{"compound": "ordered Hf0.5Zr0.5Si", "space_group": "P21/m", "method": "vdW-DF", "average DOS within approximately ±0.2 eV of the Fermi level [states/eV per atom]": 0.241}
{"compound": "Na3As-type Rb3As", "space_group": "P63/mmc", "method": "WC", "remark": "doubtful", "average DOS within approximately ±0.2 eV of the Fermi level [states/eV per atom]": 0.089}
{"compound": "MnP", "system": "(001) thin film, about 9 Å thick", "method": "PW91", "average DOS within approximately ±0.2 eV of the Fermi level [states/eV per atom]": 0.622, "spin polarization near the Fermi level [%]": -39.19, "maximum spin magnetic moment on a single atom [μ_B]": 2.306}
{"compound": "(11-20) 3R-CaSi2 surface", "system": "5.7 Å film", "method": "DFT-PBEsol", "average DOS within approximately ±0.2 eV of the Fermi level [states/eV per atom]": 0.421}
{"compound": "FeCo", "system": "(010) thin film, about 10 Å thick ({110} on the underlying cubic axes), with Ti for the outermost Fe", "method": "DFT-PBE", "average DOS within approximately ±0.2 eV of the Fermi level [states/eV per atom]": 0.981, "spin polarization near the Fermi level [%]": -33.18, "maximum spin magnetic moment on a single atom [μ_B]": 2.677}
{"compound": "(010) ordered Zr0.5Ti0.5Si2 surface", "space_group": "Amm2", "system": "7.2 Å film", "method": "rVV10", "average DOS within approximately ±0.2 eV of the Fermi level [states/eV per atom]": 0.676}
{"compound": "(010) NiCoSi2 surface", "space_group": "Pmc21", "system": "17.5 Å film", "method": "DFT-r2SCAN", "average DOS within approximately ±0.2 eV of the Fermi level [states/eV per atom]": 0.388}
{"compound": "(101) In2Ni surface", "space_group": "I4/mcm", "system": "4.2 Å film", "method": "DFT-PBE", "remark": "doubtful", "average DOS within approximately ±0.2 eV of the Fermi level [states/eV per atom]": 0.833}
{"compound": "SnSi2CGe2", "space_group": "Imm2", "method": "DFT (LDA)", "average DOS within approximately ±0.2 eV of the Fermi level [states/eV per atom]": 0.201}
{"compound": "(11-20) hexagonal NiTe surface", "system": "6.0 Å film", "method": "DFT-PBEsol", "average DOS within approximately ±0.2 eV of the Fermi level [states/eV per atom]": 0.725}
{"compound": "LaAg2Mg", "system": "(110) thin film, about 10 Å thick (on the ordered crystal's own axes), with Pb for the outermost La", "method": "DFT-PBE", "average DOS within approximately ±0.2 eV of the Fermi level [states/eV per atom]": 0.322}
{"compound": "TiSi", "system": "(010) film, about 8 Å thick", "method": "DFT-r2SCAN", "average DOS within approximately ±0.2 eV of the Fermi level [states/eV per atom]": 0.763}
{"compound": "MnTa", "space_group": "Cmmm", "method": "PW91", "average DOS within approximately ±0.2 eV of the Fermi level [states/eV per atom]": 0.990, "mean Fermi velocity ⟨vF⟩ [10⁵ m/s]": 4.233, "spin polarization near the Fermi level [%]": 32.92, "maximum spin magnetic moment on a single atom [μ_B]": 1.001}
{"compound": "NbTi4N5", "space_group": "Immm", "method": "DFT (LDA)", "average DOS within approximately ±0.2 eV of the Fermi level [states/eV per atom]": 0.423}
{"compound": "ordered Ta0.5Nb0.5C", "system": "(10-10) thin film, about 8 Å thick, with Ge for the outermost C", "method": "DFT-PBE", "average DOS within approximately ±0.2 eV of the Fermi level [states/eV per atom]": 0.795}
{"compound": "TiNbO4", "space_group": "Cmmm", "system": "(010) surface, 13.5 Å film", "method": "RPBE", "average DOS within approximately ±0.2 eV of the Fermi level [states/eV per atom]": 0.568}
{"compound": "C54 TiSi2", "space_group": "Fddd", "system": "(001) surface, 8.6 Å film", "method": "DFT-PBE", "average DOS within approximately ±0.2 eV of the Fermi level [states/eV per atom]": 0.807}
{"compound": "CoAg", "space_group": "P-6m2", "system": "(11-20) surface, 6.8 Å film", "method": "DFT-PBE", "average DOS within approximately ±0.2 eV of the Fermi level [states/eV per atom]": 1.106, "spin polarization near the Fermi level [%]": -73.06, "maximum spin magnetic moment on a single atom [μ_B]": 1.819}
{"compound": "(010) SnCuAg2 surface", "space_group": "P21/m", "system": "4.6 Å film", "method": "DFT-PBEsol", "remark": "doubtful", "average DOS within approximately ±0.2 eV of the Fermi level [states/eV per atom]": 0.516}
{"compound": "CdI2-type FeBr2", "space_group": "P-3m1", "system": "sheet, 2 layers", "method": "rVV10", "average DOS within approximately ±0.2 eV of the Fermi level [states/eV per atom]": 0.986, "spin polarization near the Fermi level [%]": -100, "maximum spin magnetic moment on a single atom [μ_B]": 3.468}
{"compound": "(10-10) NbTiC2 surface", "space_group": "R-3m", "system": "5.4 Å film", "method": "r²SCAN+rVV10", "average DOS within approximately ±0.2 eV of the Fermi level [states/eV per atom]": 0.605}
{"compound": "Cu2BaAs2", "system": "(101) thin film, about 8 Å thick (on the ordered crystal's own axes), with Bi for the outermost As", "method": "DFT-r2SCAN", "average DOS within approximately ±0.2 eV of the Fermi level [states/eV per atom]": 0.475}
{"compound": "(110) TaZr4C5 surface", "space_group": "I4/mmm", "system": "6.9 Å film", "method": "rev-vdW-DF2", "average DOS within approximately ±0.2 eV of the Fermi level [states/eV per atom]": 0.161}
{"compound": "BaGe5", "space_group": "Imma", "system": "(110) surface, 6.3 Å film", "method": "rSCAN", "average DOS within approximately ±0.2 eV of the Fermi level [states/eV per atom]": 0.231}
{"compound": "(010) ordered PtGe0.5Si0.5 surface", "space_group": "Pmc21", "system": "12.0 Å film", "method": "rev-vdW-DF2", "average DOS within approximately ±0.2 eV of the Fermi level [states/eV per atom]": 0.486}
{"compound": "YCrO4", "space_group": "I41/a", "system": "(001) surface, 11.1 Å film", "method": "DFT-PBEsol", "average DOS within approximately ±0.2 eV of the Fermi level [states/eV per atom]": 0.429, "spin polarization near the Fermi level [%]": 99.86, "maximum spin magnetic moment on a single atom [μ_B]": 0.883}
{"compound": "(110) bcc Fe surface", "space_group": "Im-3m", "system": "17.7 Å film", "method": "DFT (LDA)", "average DOS within approximately ±0.2 eV of the Fermi level [states/eV per atom]": 1.052, "spin polarization near the Fermi level [%]": 29.04, "maximum spin magnetic moment on a single atom [μ_B]": 2.493}
{"compound": "Sn", "space_group": "Fm-3m", "method": "BLYP", "average DOS within approximately ±0.2 eV of the Fermi level [states/eV per atom]": 0.542, "mean Fermi velocity ⟨vF⟩ [10⁵ m/s]": 14.23}
{"compound": "Al5Mg", "system": "(010) thin film, about 7 Å thick ({110} on the underlying cubic axes), with Zn for the outermost Al", "method": "r²SCAN+SOC", "remark": "doubtful", "average DOS within approximately ±0.2 eV of the Fermi level [states/eV per atom]": 0.272}
{"compound": "(110) B2 MnV surface", "system": "6.0 Å film", "method": "DFT-PBE", "remark": "doubtful", "average DOS within approximately ±0.2 eV of the Fermi level [states/eV per atom]": 1.139}
{"compound": "(001) B27 FeB surface", "system": "6.0 Å film", "method": "DFT-PBE", "average DOS within approximately ±0.2 eV of the Fermi level [states/eV per atom]": 0.622, "spin polarization near the Fermi level [%]": -37.17, "maximum spin magnetic moment on a single atom [μ_B]": 2.001}
{"compound": "(100) Cu5Pt surface", "space_group": "C2/m", "system": "20.9 Å film", "method": "DFT-r2SCAN", "average DOS within approximately ±0.2 eV of the Fermi level [states/eV per atom]": 0.321}